{"formula": "ordered W0.5Mo0.5Te2", "case": "2D slab", "xc": "GLLB-SC", "calculated band gap [eV]": 1.66}
{"formula": "YSc2AlN4", "sg": "Cm", "case": "+1% biaxial strain in the (001) plane", "xc": "rev-vdW-DF2", "calculated band gap [eV]": 0.27}
{"formula": "monoclinic GeSiN2O", "sg": "P21", "case": "biaxially strained by -0.75% in the (100) plane", "xc": "HSE06@PBE", "calculated band gap [eV]": 5.23}
{"formula": "WS3", "sg": "P4/ncc", "xc": "PBE0@PBE", "calculated band gap [eV]": 2.03}
{"formula": "rhombohedral barium zirconium oxide BaZr3O6", "sg": "R32", "case": "external pressure of 15 GPa", "xc": "LDA", "calculated band gap [eV]": 0.00}
{"formula": "CdI2-type palladium ditelluride", "xc": "r2SCAN+rVV10", "calculated band gap [eV]": 0.00, "expt.": "band gap = 0 eV (C6, a metal, no gap)"}
{"formula": "rhombohedral Al2NP", "sg": "R3m", "case": "+1.6% strain applied along the [1-100] axis", "xc": "BLYP", "remark": "doubtful: so small a gap may close between the k-points", "calculated band gap [eV]": 0.02}
{"formula": "wurtzite zinc selenide", "sg": "P63mc", "xc": "revPBE", "calculated band gap [eV]": 1.51, "expt.": "band gap = 2.8 eV (wurtzite, 0 K, direct)"}